{"formula": "ZnScInSe3(041) surface", "sg": "No. 63", "case": "terminated by a half layer of ScSe4 over In", "xc": "r²SCAN+rVV10", "energy of the lowest unoccupied surface state below the CBM [eV]": 0.25, "half the trace of the surface stress tensor (tensile positive) [N/m]": 0.0}
{"formula": "fluorite CaF2(111) surface", "case": "terminated by F over Ca", "xc": "r²SCAN", "energy of the lowest unoccupied surface state below the CBM [eV]": 0.28, "half the trace of the surface stress tensor (tensile positive) [N/m]": 1.7}
{"formula": "Ga2Te3(010) surface", "sg": "No. 9", "case": "terminated by GaTe2 over Te", "xc": "r²SCAN+rVV10", "energy of the lowest unoccupied surface state below the CBM [eV]": 0.23, "half the trace of the surface stress tensor (tensile positive) [N/m]": 0.0}
{"formula": "ordered ZnSiAs0.5P1.5(001) surface", "sg": "No. 5", "case": "terminated by a half layer of As over Zn", "xc": "r²SCAN", "energy of the lowest unoccupied surface state below the CBM [eV]": 0.36, "half the trace of the surface stress tensor (tensile positive) [N/m]": 2.8}
{"formula": "SrZnCr(PO4)2", "sg": "P-1", "case": "(01-1) surface, ending in 2 O over O and Cr", "xc": "r²SCAN+U", "energy of the lowest unoccupied surface state below the CBM [eV]": 0.12, "half the trace of the surface stress tensor (tensile positive) [N/m]": 2.2}
{"formula": "MgGe(PO4)2(001) surface", "sg": "No. 12", "case": "terminated by a half layer of Ge over O", "xc": "r²SCAN", "energy of the lowest unoccupied surface state below the CBM [eV]": 1.40, "half the trace of the surface stress tensor (tensile positive) [N/m]": -1.9}
{"formula": "CoZrF6", "sg": "R-3m", "case": "(01-12) surface, ending in half a plane of F over CoZrF4", "xc": "r²SCAN+U", "energy of the lowest unoccupied surface state below the CBM [eV]": 0.33, "half the trace of the surface stress tensor (tensile positive) [N/m]": 1.0}
{"formula": "kyanite (Al2SiO5)", "case": "(010) slab, terminated by Al2O4 over AlSi2O4", "xc": "r²SCAN", "energy of the lowest unoccupied surface state below the CBM [eV]": 0.80, "half the trace of the surface stress tensor (tensile positive) [N/m]": -2.6}
{"formula": "Ba2Yb(BO3)2Cl(10-1) surface", "sg": "No. 11", "case": "terminated by Ba (out of BaO) over O, O (out of BaO) and B", "xc": "r²SCAN", "energy of the lowest unoccupied surface state below the CBM [eV]": 0.44, "half the trace of the surface stress tensor (tensile positive) [N/m]": 0.5}
{"formula": "beta-Si3N4(0001) surface", "case": "terminated by Si3N4 over Si3N4", "xc": "r²SCAN", "energy of the lowest unoccupied surface state below the CBM [eV]": 2.19, "half the trace of the surface stress tensor (tensile positive) [N/m]": 0.2}